{"formula": "the reaction CHCHCHCHCO* → CCHCHCHCO* + H* on Pt(111)", "xc": "harmonic transition-state theory on RPBE//rev-vdW-DF2", "log10 kf(200 °C) in s⁻¹": 7.3, "log10 kf(300 °C) in s⁻¹": 8.3, "log10 kf(400 °C) in s⁻¹": 9.1, "log10 of the backward rate constant in site⁻¹ s⁻¹ at 300 °C and unit coverages": 7.2}
{"formula": "NF₃ on wurtzite ZnO(0001) hydroxylated with 5.6 bridging OH per square nanometre", "case": "coverage 0.92 per nm², reacted: split into NO (with O from the surface, on O) and 3 × F (on Zn), 3 F-N bonds opened", "xc": "ωB97M-V//r²SCAN+rVV10", "remark": "not checked against measurements; the slab has an unscreened polarization field; other products may be lower", "adsorption energy of the reacted state relative to the gas-phase molecule (negative if exothermic) [eV]": -6.08}
{"formula": "α-cristobalite SiO2(101) with 4.9 single silanols per nm²", "case": "band of the rock of CH3 bonded to O (2 modes per cell) at the reacting site after the step O-HfCl3* + MeOH → O-HfCl2(OMe)* + HCl (earlier: HfCl4 binds at O-H and loses Cl as HCl), 1.6 nm² cell", "xc": "rev-vdW-DF2", "remark": "such values missed their lab check in r2SCAN+rVV10; the product may have lower forms", "mean harmonic wavenumber weighted by IR intensity [cm^-1]": 1144}
{"formula": "gas-phase conversion of Al(CH₃)₃ to Al(CH₃)₂(PH₂) via protonolysis by PH₃ with release of CH₄", "xc": "ωB97M-V//ωB97X-D3(BJ)", "remark": "this method missed its lab check on activation energies", "enthalpy barrier at 298 K with respect to the free reactants on the singlet potential energy surface [kJ/mol]": 91.1}
{"formula": "detachment of the CCHCHCHCH ring from Ir(cyclo[CCHCHCHCH])* on Ir(100), with both the ring and Ir remaining adsorbed", "xc": "harmonic transition-state theory on optB88-vdW//rev-vdW-DF2", "remark": "the same calculation in rev-vdW-DF2 missed its lab check on barriers; an adsorbate's ring lies on the surface, and has nearly left its metal", "log10 kf(200 °C) in s⁻¹": 8.0, "log10 kf(300 °C) in s⁻¹": 8.8, "log10 kf(400 °C) in s⁻¹": 9.5}
{"formula": "F-43m 3C-SiC with 1.56% Cd occupancy of the Si site (7.6×10²⁰ cm⁻³)", "case": "periodically repeated neutral dopants, lattice constants fixed at the undoped r2SCAN values, no SOC", "xc": "LAK on r²SCAN geometries", "remark": "not checked against measurements; the valence band edge is ill-defined", "change in energy with doping of the lowest level split from the top of the valence band, for majority spin [eV]": -0.149, "spectral weight of the lowest level of the split valence band edge (majority spin) [%]": 67, "doping-induced shift of the second-lowest level of the split valence band edge (majority spin) [eV]": 0.318, "VBM spectral weight in the second lowest of its split levels (majority spin) [%]": 30}
{"formula": "β-Ga₂O₃(100) slab in vacuum (6 cation layers, bulk space group C2/m)", "case": "2×1 periodicity, unpassivated, In substituted for Ga at 1 per 35 Å² cell in cation layer 2 from the surface, orientation indexed to a = 12.2 Å, b = 3.0 Å, c = 5.8 Å", "xc": "r²SCAN+rVV10", "remark": "not checked against measurements", "average change in bond vectors upon doping, cation layer 1 counted from the surface near the dopants [angstrom]": 0.04, "average change in bond vectors upon doping, cation layer 2 counted from the surface near the dopants [angstrom]": 0.11, "average change in bond vectors upon doping, cation layer 3 counted from the surface near the dopants [angstrom]": 0.04, "average change in bond vectors upon doping, cation layer 4 counted from the surface near the dopants [angstrom]": 0.00, "average change in bond vectors upon doping, cation layer 5 counted from the surface near the dopants [angstrom]": 0.00, "average change in bond vectors upon doping, cation layer 6 counted from the surface near the dopants [angstrom]": 0.00}
{"formula": "rhombohedral perovskite LAO", "case": "fluorine interstitial (Fᵢ), at the lowest point of the migration energy curve", "xc": "hybrid DFT (HSE06)", "remark": "rough, as the host's stress is far from linear; depends on the cell's size; a rival form or path lies close; not checked against measurements", "trace of the relaxation volume tensor for q = +1, EF at the VBM [Å³]": 13.9, "defect relaxation volume in charge state +1 at EF = E_CBM [Å³]": 12.5}
{"formula": "ordered Ga₀.₈₇₅Al₀.₁₂₅As", "sg": "F4̄3m, no. 216", "case": "ruthenium dopant on an aluminum site (RuAl), ordered alloy", "xc": "r²SCAN with HSE06 band edges", "remark": "spin-orbit coupling matters here, and is left out; less sure for a partly filled d or f shell", "(+/0) defect level above the top of the valence band [eV]": 0.73, "(+/0) defect level below the bottom of the conduction band [eV]": 0.76, "(0/-) defect level above the top of the valence band [eV]": 1.30, "(0/-) defect level below the bottom of the conduction band [eV]": 0.18}
{"formula": "SiO₂ film on (112̄0)-oriented 4H-SiC", "case": "C atom (bonded to 3 Si at 1.77 to 1.78 Å; 2.1 Å from the defect's centre; 5.1 Å into the 4H-SiC from the interface) at a Si vacancy (charge -3; spin moment 1 μB; 6.8 Å into the 4H-SiC from the interface) in a stack", "xc": "HSE06 ΔSCF", "remark": "atoms' shifts narrowly missed their lab check; one small model of the interface; the mean of any spin-split line", "C 1s binding energy shift with respect to the same atom without the defect [eV]": -3.13}
{"formula": "SiF₃-CH=CH₂ Si-C bond cleaved by HF₂⁻ in water (cluster model of an as-made or plasma-treated low-k film)", "case": "microsolvated by 3 extra waters, 1 mol/L etchant, associative route", "xc": "ωB97M-V/C-PCM//B3LYP-D4", "remark": "this method missed its lab check", "Gibbs free energy of the reactant complex relative to the separated reactants at 25 °C [kJ/mol]": 34.1, "Gibbs free energy of the first intermediate (adduct) relative to the separated reactants at 25 °C [kJ/mol]": -2.7, "relative Gibbs energy of TS2 (Si-F formation and H transfer, 25 °C, separated reactants = 0) [kJ/mol]": 24.6, "Gibbs free energy change from the separated reactants to the second intermediate, an adduct, at 25 °C [kJ/mol]": 22.5, "ΔG of TS3 relative to separated reactants (Si–C bond breaking, H transfer, 25 °C) [kJ/mol]": 83.0, "Gibbs energy ΔG of the post-reactive complex relative to the reactants at infinite separation (25 °C) [kJ/mol]": -129.2}
{"formula": "polar orthorhombic (Pca21) Hf0.5Zr0.5O2 with Be on 3.12% of the cation sites and compensating vacancies on 1.56% of the O sites", "case": "(001) film at 0% biaxial strain, one quasi-random Zr16Hf15BeO63 cell, uniform polarization reversal with oxygen crossing the cation planes, through Pbcm", "xc": "r²SCAN+rVV10", "remark": "not checked against measurements", "activation barrier for ferroelectric switching [meV per formula unit]": 145.8, "energy of the polarization-reversed state with respect to the starting state, for a fixed dopant arrangement [meV per formula unit]": 1.0, "ferroelectric polarization Ps along c, half of the total reversal 2P_s [μC cm⁻²]": 71.3}
{"formula": "hafnium diboride", "sg": "P6/mmm, no. 191", "case": "vanadium diffusing by the vacancy mechanism, substituting for Hf, as a complex with a vacant Hf site", "xc": "RPBE on r²SCAN geometries", "remark": "not checked against measurements; activation energies built on it missed their lab check", "migration energy in the (001) plane [eV]": 5.78, "upper-bound activation energy for migration in three dimensions [eV]": 8.45, "highest transition-state energy among the impurity hops, referenced to the ground-state impurity–vacancy complex [eV]": 5.10}
{"formula": "amorphous In-Ga oxide (In:Ga = 2:1)", "case": "O atom (bonded to 3 In and 1 Ga; 3.89 Å from the defect) at an O vacancy holding one H (charge +1; as H on metal; the missing O was bonded to 2 In and 1 Ga; nearest metals In at 1.9 Å, Ga at 2.0 Å, In at 2.5 Å, In at 3.4 Å and In at 3.4 Å)", "xc": "LAK on r²SCAN geometries", "remark": "such values missed their lab check; a learned potential made the glass", "¹⁷O QCC (C_Q) [MHz]": -3.17}
{"formula": "added Ta atom in organosilicate glass (SiCOH), methyl-to-silicon ratio 2:3", "case": "charge 0 e, most stable site in each amorphous cell, cell-averaged", "xc": "DFT (r2SCAN)", "remark": "not checked against measurements; the glass is a bond-switching model", "E_sol vs. bulk Ta [eV]": 3.97, "solution energy with a gas-phase Ta atom as reference [eV]": -3.95}
{"formula": "the reaction CH3OH* → CH3* + OH* on Rh(111) precovered with 1.3 hfac per nm²", "case": "1.57 nm² cell, hfac: hexafluoroacetylacetonate", "xc": "rev-vdW-DF2", "remark": "the barrier may be too high, as the path starts above the reactants' lowest state", "TS C···O distance (bond cleavage) [angstrom]": 1.96, "TS imaginary mode frequency with a frozen slab (absolute value) [cm^-1]": 559, "net adsorbate charge at the transition state from Bader analysis [e]": -0.05, "ΔZPE‡ (forward) [eV]": -0.13}
{"formula": "gaseous RhO3", "case": "name: rhodium trioxide", "xc": "binary-encounter-Bethe (BEB) theory on G0W0 levels//ωB97X-D3(BJ)", "remark": "not checked against measurements; spin-contaminated", "electron-impact total ionization cross section (TICS) at 12 eV [Å²]": 0.0548, "electron-impact total ionization cross section (TICS) at 15 eV [Å²]": 0.681, "electron-impact total ionization cross section (TICS) at 20 eV [Å²]": 2.42, "electron-impact total ionization cross section (TICS) at 30 eV [Å²]": 5.17, "electron-impact total ionization cross section (TICS) at 50 eV [Å²]": 7.89, "electron-impact total ionization cross section (TICS) at 70 eV [Å²]": 8.85}
{"formula": "gas-phase conversion of MoOCl₃ to MoO(OOH)Cl₂ via protonolysis by H₂O₂ with release of HCl", "xc": "r²SCAN-D4//ωB97X-D3(BJ)", "remark": "the same calculation in ωB97M-V missed its lab check on transition metals' reaction enthalpies", "298 K reaction enthalpy [kJ/mol]": -21.4}
{"formula": "scandium diffusion along the (101̄2)[12̄10] symmetric tilt grain boundary in hexagonal close-packed ruthenium", "xc": "DFT (r2SCAN)", "remark": "this method missed its lab check", "Sc–V pair migration energy along [12̄10] (Ru sites) [eV]": 2.46, "Sc–V pair migration energy along [101̄1̄] (Ru sites) [eV]": 3.28}
{"formula": "amorphous In-Zn oxide (In:Zn = 1:2)", "case": "In atom (bonded to 6 O; 3.73 Å from the defect) at an O vacancy with one H 2.5 Å away (charge -1; as H on metal; the missing O was bonded to 1 In and 3 Zn; the metals nearest to the vacant site are In at 1.6 Å, Zn at 1.8 Å, Zn at 1.8 Å, Zn at 2.1 Å and In at 3.4 Å)", "xc": "HSE06 on r²SCAN geometries", "remark": "such values missed their lab check, which had only other elements; a learned potential made the glass; it may ionize in a larger cell; metals trap two of the electrons, and in HSE06 such forms are almost never as stable as charge +1", "¹¹⁵In NMR quadrupolar coupling parameter C_Q [MHz]": -148}
{"formula": "O vacancy with added NH near the interface of Al2O3 on GaN(0001)", "case": "amorphous Al₂O₃ on GaN(0001) (Ga face), interface no. 1, 0.8 Å from the interface into the Al₂O₃", "xc": "hybrid DFT (HSE06)", "remark": "one site in one model", "total spin moment in charge state 0 [μB]": 0.00}
{"formula": "bare Cu(110) slab", "case": "surface Cu atom (bonded to 7 Cu, and to N of the adsorbate; 0.1 Å above the adsorbate-free surface's top heavy atom; one of 3 alike) beside the adsorbed product of the step N2H4 → NHNH2* + H* (N2H4 dissociates at a bond to H), coverage = 0.93/nm2", "xc": "RPBE ΔSCF on r²SCAN+rVV10 geometries", "remark": "the product may have lower forms", "EB(Cu 2p3/2) (EF = 0, calibrated to one experimental line) [eV]": 932.43, "EB(Cu 2p3/2) − EB(substrate Cu 2p3/2) [eV]": -0.38}
{"formula": "monoclinic zirconium dioxide", "case": "scandium–vacancy complex (ScZr–VO), charge +2, spin 1/2, on the O site with 3 Zr at a mean 2.09 Å, about C1 symmetry, nucleus: O with 3 Zr at 2.05 to 2.22 Å, 2.59 Å from the atom with the most spin", "xc": "hybrid DFT (HSE06)", "¹⁷O A_iso [MHz]": -17.5, "anisotropic part b of the ¹⁷O hyperfine interaction (A∥ = a_iso + 2b) [MHz]": -14.6, "¹⁷O quadrupole coupling constant [MHz]": -1.73, "EFG asymmetry parameter η": 0.79, "Voronoi atomic spin population ρ [electrons]": 0.085, "s contribution to the site's PAW-sphere spin magnetisation [electrons]": 0.003}
{"formula": "baddeleyite-type hafnia", "case": "tungsten–hydrogen complex (W_{Hf}–Hᵢ), spin magnetic moments of 1 and 2 μB in charge states 0 and -1, respectively", "xc": "hybrid DFT (HSE06)", "ΔQ (0/-1) [amu^½ Å]": 3.38, "peak atomic displacement for the 0/-1 charge-state pair [angstrom]": 0.29}
{"formula": "interfacial Ta in the Ir(111)/Al₂O₃(0001) coincidence interface (alpha polymorph of Al₂O₃, Al-terminated)", "case": "A = 0.77 nm² per solute, coincidence lattice of 3:1 surface meshes, azimuthal rotation 30°, Al₂O₃ strained by -1.1% and -1.1%", "xc": "RPBE", "remark": "the same calculation in r2SCAN missed its lab check; an idealized interface, with no sites tried inside the Al2O3; the cell's two interfaces act on each other across the thin layer", "Rice-Wang ΔW_sep per solute, solute retained on the cleaved Ir surface (< 0 embrittling) [eV]": 0.06}
{"formula": "polar orthorhombic (Pca21) Hf0.25Zr0.75O2 with Ti on 6.25% of the cation sites", "case": "stress-free, one quasi-random Zr23Hf7Ti2O64 cell", "xc": "DFT-PBEsol", "tr(ε^S)/3 (static, relative)": 27.9, "static dielectric tensor component ε11 at fixed strain, with 1 along the long axis a": 23.7, "clamped static relative permittivity along b": 31.0, "low-frequency dielectric constant along [001], the polar axis, at constant strain": 29.0}
{"formula": "CHCHC* on Al-terminated D0₂₃ (tI16) ZrAl₃(110)", "xc": "optB88-vdW//rev-vdW-DF2", "remark": "the same calculation in rev-vdW-DF2 missed its lab check", "energy of formation from CH₄(g) and H₂(g) [eV]": 3.51}
{"formula": "AlH2Cp adsorbed on Al-terminated NiAl(100)", "xc": "RPBE//rev-vdW-DF2", "remark": "the same calculation in rev-vdW-DF2 missed its lab check; an adsorbate's ring lies on the surface, and has nearly left its metal", "formation energy (against AlH2Cp(g)) [eV]": -2.09, "E_f [reference phases: Al(s), CH₄(g), H₂(g)] [eV]": 5.07}
{"formula": "gaseous CoCp(CO)", "case": "name: carbonyl(cyclopentadienyl)cobalt", "xc": "binary-encounter-Bethe (BEB) theory on G0W0 levels//ωB97X-D3(BJ)", "remark": "not checked against measurements", "σ_max (total electron-impact ionization) [Å²]": 18.8, "energy of the electron-impact ionisation cross-section maximum [eV]": 86}
{"formula": "cubic indium(III) oxide", "case": "hafnium–zinc complex (HfIn–ZnIn), charge +1, spin 1/2, on the In site with 6 O at a mean 2.19 Å and the In site with 6 O at a mean 2.19 Å, about C1 symmetry, nucleus: Hf with 6 O at 2.04 to 2.20 Å, part of the defect, 5.07 Å from the atom with the most spin", "xc": "hybrid DFT (HSE06)", "remark": "a lower, rearranged state exists", "Voronoi atomic spin population ρ [electrons]": 0.000}
{"formula": "clean Ge(100)-p(2×2) with buckled dimers", "case": "N atom (bonded to 2 C and Zr; one of 2 alike) of intact adsorbed Zr(NMe2)4, coverage = 0.78/nm2", "xc": "HSE06 ΔSCF on r²SCAN+rVV10 geometries", "remark": "its lab check passed, but had no case like this", "N 1s binding energy (referenced to the vacuum level of the adsorbate-free surface, calibrated to one measured line) [eV]": 402.93}
{"formula": "near-interface Ga dangling bond with three As back-bonds at HfO₂/GaAs(110)", "case": "1.0 Å into the GaAs from interface 1, the upper (110) face of GaAs against HfO2, total charge +1, reaction: Ga-H + H in a bond of the channel → bare Ga + H2", "xc": "r²SCAN + transition-state theory with a kT/h prefactor", "remark": "one path at one site in one model; the bonds that change differ from those named; not checked against measurements", "order of magnitude, log10(k/s⁻¹), of the forward rate with zero-point vibrational energy correction at 125 °C": 7.9, "order of magnitude, log10(k/s⁻¹), of the forward rate with zero-point vibrational energy correction at 400 °C": 10.2, "log10 of the reverse-reaction rate per second with zero-point vibrational energy correction, 125 °C": 5.2, "log10 of the reverse-reaction rate per second with zero-point vibrational energy correction, 400 °C": 8.6}